Compound	Space group	System	Theory	Remark	Result
Zr₄NbCN₄	R3m, #160	-	r2SCAN meta-GGA	-	density of states N(E) averaged over approximately EF ± 0.4 eV 0.343 states/eV per atom
AcAt₃	-	slab model of the (0001) surface, ~12 Å thick, outermost At replaced by I	DFT (PBEsol)	-	EA 3.18 eV
Ta7V6	R-3m	(10-11) surface, 8.6 Å film	HSE12	-	density of states N(E) averaged over approximately EF ± 0.2 eV 0.598 states/eV per atom
InGa₆AlN₈	P-4m2, #115	neutral vacant Ga site (Va_Ga) (site 2 of 2), 32-atom simulation cell	DD-RSH-CAM	doubtful	computed largest energy gap near the Fermi level 1.413 eV
ZrPt3Se5Te3	P3m1	S substituting for Se (site 5 of 5), 1 in 15	r2SCAN+rVV10	-	density of states N(E) averaged over approximately EF ± 0.4 eV 0.319 states/eV per atom
CdZnI4	P-4m2	Cu substituting for Zn, 1 in 4	r2SCAN+rVV10	doubtful	cell spin magnetic moment 0.338 Bohr magnetons; largest on-site spin moment 0.128 Bohr magnetons
Ga3FeN4	P-43m	-	r2SCAN meta-GGA	not the ground state	effective mass of electrons 1.52 m₀
FePt2	I41/amd	(001) surface, 23.0 Å film	DFT-LDA	-	workfunction 5.17 eV
Mo₄C₃Si	Pmm2, #25	neutral interstitial N atom (Nᵢ), 32-atom simulation cell	r2SCAN meta-GGA	-	density of states N(E) averaged over approximately EF ± 0.4 eV 0.312 states/eV per atom
Cs₂NaScH₆	Fm-3m, #225	(110) surface, 6.3 Å thick	N12-SX	-	computed Eg^dir 4.115 eV
LaPt₂Ge	Cmcm, #63	(100) surface, 10.2 Å thick	DFT (PBEsol)	-	workfunction 3.68 eV
D022 TaNi₃	I4/mmm, #139	(100) surface, 5.4 Å thick	r2SCAN+rVV10	-	workfunction 4.63 eV
Ga₃NP₂	Imm2, #44	(010) surface, 21.9 Å thick	HSEsol	-	ionization potential (IP) 5.73 eV
BaSrCaPbSe₄	P2/m, #10	-	MACE-MPA-0 (machine-learned potential)	-	arithmetic mean of the Voigt and Reuss shear moduli 25.47 GPa; Hill Young's modulus EH 63.46 GPa; highest zone-center phonon frequency of the computed cell 169.7 cm^-1; enthalpy of mixing ΔH_mix from the P2/m end members Sr₂CaPbSe₄ and Ba₂CaPbSe₄ 16.87 meV atom⁻¹; polycrystalline Poisson's ratio ν (Hill average) 0.246; aggregate compressional wave velocity VP 3.814 km s⁻¹
InAl3PAs3	P3m1	neutral Al-on-In antisite, 32-atom cell, from the pure elements	r2SCAN meta-GGA	-	E_form -0.78 eV
TaNbW₆	Cmmm, #65	neutral Ta-on-Nb antisite (Ta_Nb), 32-atom simulation cell, with respect to the elemental phases	r2SCAN meta-GGA	-	E_form -0.13 eV
NaLi2Nb3Rh3In3	Imm2	-	r2SCAN+SOC	-	volume 16.2 Å³/atom
Cr₂As	P4/nmm, #129	(100) surface, 5.2 Å thick	PET-OMat-S (machine-learned potential)	-	surface energy 1.54 J/m²
RuPt2Al4	R-3m	(11-20) surface, 10.5 Å film	DFT (PBEsol)	-	surface energy 1.89 J/m²
Ti₅Si	R32, #155	-	r2SCAN-L	-	density of states N(E) averaged over approximately EF ± 0.4 eV 0.947 states/eV per atom
Zr₃CAs	Cmcm, #63	-	PET-OMAD-S (machine-learned potential)	-	lowest q = 0 optical phonon frequency ν_opt (minus sign if imaginary) 112.0 cm^-1
Y3ScAg2	P4/mmm	(110) surface, 5.0 Å film	r2SCAN meta-GGA	-	surface energy 0.98 J/m²
La₂FeSnO₆	R-3, #148	-	SOGGA11	not the ground state	computed largest energy gap near the Fermi level 0.801 eV; computed E_LUMO − E_HOMO 0.100 eV
L12 NbRu₃	Pm-3m, #221	Zr substituting for Nb (Zr_Nb), 25% Zr-doped	DFT-LDA	-	density of states N(E) averaged over approximately EF ± 0.4 eV 1.088 states/eV per atom
BaB₂VO₆	R-3, #148	-	TM	-	computed largest energy gap near the Fermi level 0.727 eV; computed E_LUMO − E_HOMO 0.416 eV
PdCu5Zn6	Cmmm	(010) surface, 11.4 Å film	r2SCAN+D3(BJ)	-	density of states N(E) averaged over approximately EF ± 0.2 eV 0.340 states/eV per atom
CrAu₈Ag₂	P-1, #2	(001) surface, 22.7 Å thick	DFT (PBEsol)	not the ground state	average distance from each atom to its closest neighbor 2.798 Å; film thickness t from the outermost nuclear positions 21.58 Å; shortest interatomic contact 2.728 Å
Ba₂SrIn₂As₄	P-1, #2	neutral vacant Ba site (Va_Ba), 36-atom simulation cell	HSE06 hybrid DFT	-	computed largest energy gap near the Fermi level 0.646 eV; computed E_LUMO − E_HOMO 0.000 eV
LaPdNiGe₂	P4/nmm, #129	-	optB86b-vdW	doubtful: it includes the strain energy of another functional's geometry	E_form -0.82 eV/atom
Ta₂WCu	P4/mmm, #123	-	PET-OMat-S (machine-learned potential)	-	K0 200 GPa
CaAg₂C₂O₆	R-3, #148	Na substituting for Ag (Na_Ag), 1 out of 8	MN15	-	computed largest energy gap near the Fermi level 5.498 eV; computed E_LUMO − E_HOMO 5.498 eV
Nb₆AlGa	Pm-3, #200	neutral vacant Nb site (Va_Nb), 32-atom simulation cell	DFT (PBEsol)	-	density of states N(E) averaged over approximately EF ± 0.4 eV 1.125 states/eV per atom